Compound	Space group	System	Method	Remark	Result
SnPb3	Cm	-	SevenNet-l3i5 (machine-learned potential)	-	mean atomic volume 42.6 Å³ per atom
Al1 Ga3 In2 N6	P3m1	neutral N vacancy defect (VN) (site 2 of 6), 36-atom cell	DFT-PBE	-	average outward relaxation of the first-neighbor shell around the defect -0.014 Å; largest host-atom relaxation distance 0.301 Å
Bi1 F5	I4/m	-	PBE+D3(BJ)	-	calculated largest spacing between adjacent energy levels near the Fermi level 3.676 eV; calculated HOMO-LUMO energy gap ΔE_HL 1.980 eV
ordered Si0.5Ge0.5	Pmma	(001) surface, 11.2 Å film, hydrogen-capped	DFT-PBEsol	doubtful: it includes the strain energy of another functional's geometry	surface energy referenced to the bulk and molecular H2 0.569 J/m²
Ge1 Pb1 Si14	P-42m	neutral Si self-interstitial (Si_i), 32-atom cell, from the pure elements	DFT-r2SCAN	doubtful: it includes the strain energy of another functional's geometry	ΔE_f 3.21 eV
Ge1 Si1 Ta1	P3_212	-	DFT-PBEsol	-	lattice parameter a 4.853 Å; c 6.645 Å; density 10.35 g cm⁻³; average nearest-neighbor distance ⟨d_NN⟩ 2.608 Å; closest atom–atom distance 2.598 Å
ordered Sn0.5Si0.5O2	Cmmm	-	DFT-r2SCAN	-	mean atomic volume 9.8 Å³ per atom
S1 Se2 Te1 Zn4	Pm	-	DFT-PBEsol	-	electron effective mass m* 0.10 mₑ